First-principles data

PET-OMat-S (machine-learned potential) gives orthorhombic Ag3Rh (space group Cmmm) an energy of formation of 0.17 eV per atom.
DFT-PBEsol gives B substituting for C in Sn2CGe (space group Pmn21) (1 in 8) a substitution energy of -1.23 eV.